According to PBEsol+DMFT, LaMn2Si2N (space group No. 65) (uniaxial strain ε = -1% along [100]) has a calculated band gap of 0.00 eV.